DFT results

When CCHCHC(C)O on Rh(211) is calculated with RPBE//rev-vdW-DF2 (remark: the same calculation in rev-vdW-DF2 missed its lab check), the energy of formation from CH4(g), H2O(g) and H2(g) is 7.11 eV.
When H loss from SiHF* to give SiF* and H* on the Si-terminated (10-11) facet of hexagonal-phase MoSi2 is calculated with harmonic transition-state theory on RPBE//rev-vdW-DF2 (remark: an earlier saddle may be higher; no saddle was found on the path), the log10 of the forward rate constant in s⁻¹ at 200 °C is 12.1, the log10 of the forward rate constant in s⁻¹ at 300 °C is 12.3, the log10 of the forward rate constant in s⁻¹ at 400 °C is 12.5 and the log10 of the reverse rate coefficient in s⁻¹ per surface site at 300 °C, for unit coverages of the reacting species is 8.7.